{"formula": "gaseous RuF2(OH)", "case": "name: difluoro(hydroxo)ruthenium", "xc": "PBE0-D3(BJ)//ωB97X-D3(BJ)", "remark": "not checked against measurements", "vertical ionisation energy (VIE) [eV]": 10.27, "adiabatic ionization energy [eV]": 9.68, "E(neutral) − E(anion) with both at the neutral equilibrium geometry [eV]": 2.01}
{"formula": "gaseous c-Si5H10", "case": "name: cyclopentasilane", "xc": "CCSD(T)//ωB97X-D3(BJ)", "vertical ionisation energy (VIE) [eV]": 9.44, "adiabatic ionization energy [eV]": 8.85, "electron affinity E(optimized neutral) − E(optimized anion) [eV]": 0.28}
{"formula": "gaseous BBrI", "case": "name: bromoiodoboron", "xc": "r2SCAN-D4//ωB97X-D3(BJ)", "remark": "not checked against measurements", "vertical ionisation energy (VIE) [eV]": 8.20, "E(neutral) − E(anion) with both at the neutral equilibrium geometry [eV]": 0.69, "electron affinity E(optimized neutral) − E(optimized anion) [eV]": 1.54, "vertical detachment energy (VDE) of the anion [eV]": 2.36}
{"formula": "gaseous Si(CH2SiMe3)Cl3", "case": "name: trichloro(trimethylsilylmethyl)silane", "xc": "PBE0-D3(BJ)//ωB97X-D3(BJ)", "remark": "not checked against measurements", "vertical ionisation energy (VIE) [eV]": 10.10, "adiabatic ionization energy [eV]": 9.31, "vertical detachment energy (VDE) of the anion [eV]": 2.61}
{"formula": "gaseous Te(NCO)2", "case": "name: bis(isocyanato)tellurium", "xc": "CCSD(T)//ωB97X-D3(BJ)", "remark": "not checked against measurements", "vertical ionisation energy (VIE) [eV]": 8.84, "adiabatic ionization energy [eV]": 8.57, "E(neutral) − E(anion) with both at the neutral equilibrium geometry [eV]": 0.70, "electron affinity E(optimized neutral) − E(optimized anion) [eV]": 2.64, "vertical detachment energy (VDE) of the anion [eV]": 4.11}
{"formula": "gaseous NHF2", "case": "name: difluoroamine", "xc": "CCSD(T)//ωB97X-D3(BJ)", "vertical ionisation energy (VIE) [eV]": 12.31}
{"formula": "gaseous GeF(NH2)2", "case": "name: diamidofluorogermanium", "xc": "r2SCAN-D4//ωB97X-D3(BJ)", "remark": "not checked against measurements", "vertical ionisation energy (VIE) [eV]": 8.54, "adiabatic ionization energy [eV]": 7.22, "E(neutral) − E(anion) with both at the neutral equilibrium geometry [eV]": 1.22, "electron affinity E(optimized neutral) − E(optimized anion) [eV]": 2.00, "vertical detachment energy (VDE) of the anion [eV]": 2.81}
{"formula": "gaseous NiCl2(PH3)", "case": "name: dichloro(phosphine)nickel", "xc": "CCSD(T)//ωB97X-D3(BJ)", "remark": "not checked against measurements", "vertical ionisation energy (VIE) [eV]": 9.74, "E(neutral) − E(anion) with both at the neutral equilibrium geometry [eV]": 2.45, "electron affinity E(optimized neutral) − E(optimized anion) [eV]": 2.68, "vertical detachment energy (VDE) of the anion [eV]": 3.01}
{"formula": "gaseous HfCl4(OMe2)", "case": "name: tetrachloro(dimethyl ether)hafnium", "xc": "r2SCAN-D4//ωB97X-D3(BJ)", "remark": "not checked against measurements", "vertical ionisation energy (VIE) [eV]": 10.15, "adiabatic ionization energy [eV]": 9.59, "E(neutral) − E(anion) with both at the neutral equilibrium geometry [eV]": 0.37, "electron affinity E(optimized neutral) − E(optimized anion) [eV]": 0.68, "vertical detachment energy (VDE) of the anion [eV]": 1.50}
{"formula": "gaseous AlCl3(NHMe2)", "case": "name: trichloro(dimethylamine)aluminium", "xc": "CCSD(T)//ωB97X-D3(BJ)", "remark": "not checked against measurements", "vertical ionisation energy (VIE) [eV]": 11.01, "ionization energy (adiabatic, cation in loosely held pieces) [eV]": 9.77}
{"formula": "gaseous [MgBr2]2", "case": "name: magnesium dibromide dimer", "xc": "ωB97M-V//ωB97X-D3(BJ)", "vertical ionisation energy (VIE) [eV]": 10.39}
{"formula": "gaseous RuCpCl(CO)2", "case": "name: dicarbonylchloro(cyclopentadienyl)ruthenium", "xc": "B2GP-PLYP-D3(BJ)//ωB97X-D3(BJ)", "remark": "not checked against measurements", "vertical ionisation energy (VIE) [eV]": 8.26, "adiabatic ionization energy [eV]": 8.01, "E(neutral) − E(anion) with both at the neutral equilibrium geometry [eV]": 0.24, "electron affinity E(optimized neutral) − E(optimized anion) [eV]": 1.13, "vertical detachment energy (VDE) of the anion [eV]": 1.84}
{"formula": "gaseous Ta(NH2)2", "case": "name: diamidotantalum", "xc": "ωB97M-V//ωB97X-D3(BJ)", "remark": "not checked against measurements", "vertical ionisation energy (VIE) [eV]": 6.67, "E(neutral) − E(anion) with both at the neutral equilibrium geometry [eV]": 0.08, "electron affinity E(optimized neutral) − E(optimized anion) [eV]": 0.22, "vertical detachment energy (VDE) of the anion [eV]": 0.33}
{"formula": "gaseous Zr(NH2)3", "case": "name: triamidozirconium", "xc": "ωB97M-V//ωB97X-D3(BJ)", "remark": "not checked against measurements", "vertical ionisation energy (VIE) [eV]": 5.79, "adiabatic ionization energy [eV]": 5.72, "electron affinity E(optimized neutral) − E(optimized anion) [eV]": 0.08, "vertical detachment energy (VDE) of the anion [eV]": 0.26}
{"formula": "gaseous Sc(SiH3)3", "case": "name: tris(silyl)scandium", "xc": "PBE0-D3(BJ)//ωB97X-D3(BJ)", "remark": "not checked against measurements", "vertical ionisation energy (VIE) [eV]": 8.36, "IP_ad (cation rearranges during geometry optimization) [eV]": 6.13, "E(neutral) − E(anion) with both at the neutral equilibrium geometry [eV]": 1.81, "electron affinity E(optimized neutral) − E(optimized anion) [eV]": 2.16, "vertical detachment energy (VDE) of the anion [eV]": 2.34}
{"formula": "gaseous IrF5", "case": "name: iridium pentafluoride", "xc": "CCSD(T)//ωB97X-D3(BJ)", "remark": "not checked against measurements; a large triples correction; includes a large, rough spin-orbit shift", "vertical ionisation energy (VIE) [eV]": 12.36}
{"formula": "gaseous AlCl(OtBu)", "case": "name: (tert-butoxo)chloroaluminium", "xc": "ωB97M-V//ωB97X-D3(BJ)", "remark": "not checked against measurements", "vertical ionisation energy (VIE) [eV]": 8.21, "IP_ad (cation rearranges during geometry optimization) [eV]": 6.84, "E(neutral) − E(anion) with both at the neutral equilibrium geometry [eV]": 1.47, "electron affinity E(optimized neutral) − E(optimized anion) [eV]": 2.04, "vertical detachment energy (VDE) of the anion [eV]": 2.55}
{"formula": "gaseous IrCp(CO)(CNMe)", "case": "name: carbonyl(cyclopentadienyl)(methyl isocyanide)iridium", "xc": "PBE0-D3(BJ)//ωB97X-D3(BJ)", "remark": "not checked against measurements", "vertical ionisation energy (VIE) [eV]": 6.72, "adiabatic ionization energy [eV]": 6.55}
{"formula": "gaseous SbCl3(NH3)", "case": "name: amminetrichloroantimony", "xc": "CCSD(T)//ωB97X-D3(BJ)", "remark": "not checked against measurements", "vertical ionisation energy (VIE) [eV]": 9.75, "adiabatic ionization energy [eV]": 9.11, "adiabatic electron affinity for forming the anion as weakly bound fragments [eV]": 1.62, "anion vertical detachment energy (anion consists of loosely bound fragments) [eV]": 3.77}
{"formula": "gaseous Ag(PF3)", "case": "name: (trifluorophosphine)silver", "xc": "PBE0-D3(BJ)//ωB97X-D3(BJ)", "remark": "not checked against measurements", "vertical ionisation energy (VIE) [eV]": 7.10, "adiabatic ionization energy [eV]": 6.51, "E(neutral) − E(anion) with both at the neutral equilibrium geometry [eV]": 1.13, "electron affinity E(optimized neutral) − E(optimized anion) [eV]": 1.44, "vertical detachment energy (VDE) of the anion [eV]": 1.57}
{"formula": "gaseous SbH2(vinyl)", "case": "name: dihydrido(vinyl)antimony", "xc": "r2SCAN-D4//ωB97X-D3(BJ)", "remark": "not checked against measurements", "vertical ionisation energy (VIE) [eV]": 9.20, "IP_ad (cation rearranges during geometry optimization) [eV]": 7.41}
{"formula": "gaseous In(vinyl)3", "case": "name: trivinylindium", "xc": "ωB97M-V//ωB97X-D3(BJ)", "remark": "not checked against measurements", "vertical ionisation energy (VIE) [eV]": 9.27, "adiabatic ionization energy [eV]": 8.27, "E(neutral) − E(anion) with both at the neutral equilibrium geometry [eV]": 0.04, "electron affinity E(optimized neutral) − E(optimized anion) [eV]": 0.52, "vertical detachment energy (VDE) of the anion [eV]": 1.25}
{"formula": "gaseous SnMeCl3", "case": "name: trichloro(methyl)tin", "xc": "CCSD(T)//ωB97X-D3(BJ)", "remark": "not checked against measurements", "vertical ionisation energy (VIE) [eV]": 11.31, "adiabatic ionization energy [eV]": 10.53, "E(neutral) − E(anion) with both at the neutral equilibrium geometry [eV]": 0.34, "electron affinity E(optimized neutral) − E(optimized anion) [eV]": 1.67, "vertical detachment energy (VDE) of the anion [eV]": 3.11}
{"formula": "gaseous InCl3(py)", "case": "name: trichloro(pyridine)indium", "xc": "PBE0-D3(BJ)//ωB97X-D3(BJ)", "remark": "not checked against measurements", "vertical ionisation energy (VIE) [eV]": 10.15, "adiabatic ionization energy [eV]": 9.50, "E(neutral) − E(anion) with both at the neutral equilibrium geometry [eV]": 0.88, "electron affinity E(optimized neutral) − E(optimized anion) [eV]": 1.41, "vertical detachment energy (VDE) of the anion [eV]": 1.77}
{"formula": "gaseous AlMe2(NMe3)", "case": "name: dimethyl(trimethylamine)aluminium", "xc": "PBE0-D3(BJ)//ωB97X-D3(BJ)", "remark": "not checked against measurements", "vertical ionisation energy (VIE) [eV]": 5.68, "adiabatic ionization energy [eV]": 4.70, "electron affinity E(optimized neutral) − E(optimized anion) [eV]": 0.05, "vertical detachment energy (VDE) of the anion [eV]": 0.58}
{"formula": "gaseous SiBrI2", "case": "name: bromodiiodosilyl radical", "xc": "CCSD(T)//ωB97X-D3(BJ)", "remark": "not checked against measurements", "vertical ionisation energy (VIE) [eV]": 8.12, "E(neutral) − E(anion) with both at the neutral equilibrium geometry [eV]": 2.28, "electron affinity E(optimized neutral) − E(optimized anion) [eV]": 3.21, "vertical detachment energy (VDE) of the anion [eV]": 3.72}
{"formula": "gaseous InMe3(PH3)", "case": "name: trimethyl(phosphine)indium", "xc": "CCSD(T)//ωB97X-D3(BJ)", "remark": "not checked against measurements", "vertical ionisation energy (VIE) [eV]": 8.61, "adiabatic ionization energy [eV]": 7.64, "adiabatic electron affinity for forming the anion as weakly bound fragments [eV]": 0.10, "anion vertical detachment energy (anion consists of loosely bound fragments) [eV]": 1.04}
{"formula": "gaseous SiMe4", "case": "name: tetramethylsilane", "xc": "r2SCAN-D4//ωB97X-D3(BJ)", "remark": "not checked against measurements", "vertical ionisation energy (VIE) [eV]": 9.90, "adiabatic ionization energy [eV]": 9.07}
{"formula": "gaseous InMe3(SMe2)", "case": "name: (dimethyl sulfide)trimethylindium", "xc": "B2GP-PLYP-D3(BJ)//ωB97X-D3(BJ)", "remark": "not checked against measurements", "vertical ionisation energy (VIE) [eV]": 8.35, "adiabatic ionization energy [eV]": 7.32}
{"formula": "gaseous NiOBr", "case": "name: bromooxonickel", "xc": "CCSD(T)//ωB97X-D3(BJ)", "remark": "not checked against measurements", "vertical ionisation energy (VIE) [eV]": 10.54, "IP_ad (cation rearranges during geometry optimization) [eV]": 10.05, "E(neutral) − E(anion) with both at the neutral equilibrium geometry [eV]": 3.59, "electron affinity E(optimized neutral) − E(optimized anion) [eV]": 3.57, "vertical detachment energy (VDE) of the anion [eV]": 3.66}
{"formula": "gaseous SOF", "case": "name: fluorooxosulfur", "xc": "B2GP-PLYP-D3(BJ)//ωB97X-D3(BJ)", "remark": "not checked against measurements", "vertical ionisation energy (VIE) [eV]": 10.00, "adiabatic ionization energy [eV]": 9.80, "E(neutral) − E(anion) with both at the neutral equilibrium geometry [eV]": 0.92, "vertical detachment energy (VDE) of the anion [eV]": 1.56}
{"formula": "gaseous As(NMe2)2", "case": "name: bis(dimethylamido)arsenic", "xc": "ωB97M-V//ωB97X-D3(BJ)", "remark": "not checked against measurements", "vertical ionisation energy (VIE) [eV]": 6.44, "adiabatic ionization energy [eV]": 5.85, "E(neutral) − E(anion) with both at the neutral equilibrium geometry [eV]": 0.34, "electron affinity E(optimized neutral) − E(optimized anion) [eV]": 0.87, "vertical detachment energy (VDE) of the anion [eV]": 1.21}